DFT results

PBEsol on HSE06 geometries predicts that Mg on C's site in C (space group Fd-3m) (charge +1, spin 3/2, about Td symmetry) (remark: such values missed their lab check; not corrected for spin contamination; values under 150 MHz may be the supercell's) has a spin-spin contribution to the zero-field splitting D of 0.00 MHz and an absolute value of the rhombic ZFS parameter E (spin-spin part) of 0.00 MHz.